Computed values

rev-vdW-DF2 gives the reaction Ru(cyclo[C(CH2CH3)CCHCHCH])(dmpd)* → Ru(dmpd)* + cyclo[C(CH2CH3)CCHCHCH]* on Ru(10-15) (dmpd: 2,4-dimethylpentadienyl) a length of the breaking Ru-C bond in the transition state of 2.40 Å, a modulus of the imaginary harmonic frequency of the transition structure on a rigid slab of 73 1/cm, a net QTAIM charge on the adsorbate in the transition state of -0.67 e and a ΔZPE‡ (forward) of 0.05 eV.